Simulation summary

At the DFT-LDA level, alpha-Dy₂S₃ shows a formation energy of -2.21 eV/atom.

According to r2SCAN meta-GGA, dimorphite (As4S3) (Pnma) has a compression modulus of 6 GPa. In the lab, As4S3 (Pnma) shows a bulk modulus of 17 GPa (dimorphite, static compression).